Computed values

PBEsol gives LiAgIn4Se6I2 (space group P1) a ΔE_mix vs. Cm AgIn2Se3I and Cm LiIn2Se3I of -0.388 meV per atom.

HSE06 gives the (100) surface of Ca4Pd2N (space group I4/mmm) (9.3 Å film) a work function φ of 2.69 eV.

LDA gives Ir substituting for Nb (site 1 of 2) in BiNbO4 (space group P-1) (1 in 4) (remark: doubtful: the moment doesn't fit the electron count, so bands are partly filled on this k-mesh) a net spin magnetization integrated over the cell of 0.657 μ_B and a largest atomic spin magnetic moment of 0.311 μ_B.

r²SCAN+rVV10 gives an I dopant on a S site (I_S) (next to 2 Pd and 1 S) in PtPdS4 (space group P21/c) (3.12% I) a net spin magnetization integrated over the cell of 1 μ_B and a largest atomic spin magnetic moment of 0.413 μ_B.

HSE06 predicts that CaCu2AsP (space group P3m1) has a density of states within about 0.4 eV of the Fermi energy of 0.462 states/eV per atom.

PBEsol predicts that Ga2Si2O7 (space group C2/m) has a transverse wave speed cT in a polycrystalline solid of 3.690 km/s and a Debye characteristic temperature from elastic data of 565.8 K.

WC predicts that a Hf dopant on a Zr site (Hf_Zr) (14-fold site) in kappa-Zr9Mo4O3 (1 in 18) (remark: doubtful: it includes the strain energy of another functional's geometry) has an energy of substitution of -0.04 eV.

SevenNet-l3i5 (machine-learned potential) predicts that RbKAg2Cl6 (space group P-1) (remark: doubtful: it relaxed to a cell whose proportions differ from the given one's by over 8%) has a cell volume per atom of 33.5 Å³/atom.

r2SCAN gives a neutral vanadium-on-Sc antisite defect in ScVF6 (space group Fm-3m) (32-atom cell, from the pure elements) (remark: doubtful: the cells may be in different spin or electronic states, so their differences needn't come from the stated change) a formation energy of 3.90 eV.

r2SCAN predicts that Al substituting for Ge in La4GeTe3 (space group Cmmm) (1 in 4) has an energy of substitution of 1.96 eV.

LDA predicts that a (100) slab of Zr3S (space group I-4) (10.7 Å film) (remark: doubtful: it includes the strain energy of another functional's geometry) has a surface energy per unit area of 1.93 J/m².

HSE06 predicts that a (100) slab of Pd2Au6Al (space group C2/m) (7.0 Å film) has a work function φ of 4.88 eV.